According to PBEsol, B2 ScRu [Pm-3m] (+1% biaxial strain in the (001) plane) (remark: without LO-TO splitting) has a highest optical phonon frequency at Γ of 214 cm^-1. In the lab, CaSi2 (R-3m) shows a density of 2.399 g/cm³ (X-ray). At the r²SCAN level, CaSi$_2$ [I4/mmm] shows a ρ of 2.218 g/cc, an average nearest-neighbor distance of 2.438 Å, a length of lattice vector a of 4.225 Å, a unit cell dimension c of 8.072 Å and a mean first-shell distance at the Si site of 2.186 Å. At the PBEsol level, ordered Sc$_{0.5}$Al$_{0.5}$N [P-4m2] (-0.8% biaxial strain parallel to (001)) shows a (001) out-of-plane strain of 0.985 %. At the GLLB-SC level, BaCa$_2$Sb$_2$ [P-3m1] shows a reciprocal of the direction-averaged inverse hole effective mass of 0.569 mₑ. According to PBEsol, K2PtBr4 [P4/mmm] (-1% biaxial strain in the (001) plane) has a lowest Γ-point phonon frequency excluding acoustic modes (imaginary reported as negative) of 49.13 cm^-1. According to GFN1-xTB (tight binding), InN (-1% [0001] uniaxial strain) has a strain energy of 0.545 meV per atom and an axial stress under uniaxial loading (tensile positive) of -1.013 GPa. At the r²SCAN level, PdAuSnSb [P3m1] shows an average volume per atom of 21.8 A^3/atom. At the mBJ level, Sc$_2$GaN$_3$ [I4/mmm] (-4.5% uniaxial deformation along [001], cell otherwise fixed) shows a theoretical VBM–CBM gap of 1.39 eV. According to LDA, ordered Al$_{0.25}$Sc$_{0.25}$In$_{0.5}$N [I-4m2] (remark: doubtful: it includes the strain energy of another functional's geometry) has a formation energy from the elements of -0.87 eV per atom. At the PBEsol level, PtCu$_2$Al [P-3m1] shows a Debye temperature Θ$_D$ from the average sound velocity of 355.1 K. According to PBE, delta-Al3Ni2 [P-3m1] has a DOS near E$_F$ (about ±0.2 eV) of 0.271 states/eV per atom. At the PBEsol level, AlBP$_2$ [P-4m2] shows an average volume per atom of 15.7 A^3/atom. According to PET-OMAD-S (machine-learned potential), InP (+1.5% biaxial strain parallel to (111)) has a strain energy of 4.756 meV per atom and a direction-averaged in-plane stress σ$_{ip}$ (positive for tension) of 1.971 GPa. At the PBEsol level, NbW$_3$ [P4/mmm] shows a Debye temperature Θ$_D$ from the average sound velocity of 367.5 K. At the r²SCAN level, O3-NaScO$_2$ shows a CBM effective mass of 1.16 mₑ. At the PBEsol level, rhombohedral BaTiO$_3$ [R3m] (at 7.5 GPa) (remark: doubtful) shows a shortest Ti–X distance (X in the first shell) of 1.918 Å.